DFT results

Q: What does GW (G₀W₀@r²SCAN) give for Aurivillius-phase Bi₂CaO₉Ta₂ (space group Cmc2₁, orthorhombic) (start: r²SCAN)?
A: The computed E_gap is 4.71 eV.

Task: estimate the r2SCAN meta-GGA result for Li2ZnGeTe4 (space group I-4).
Answer: computed E_gap 1.29 eV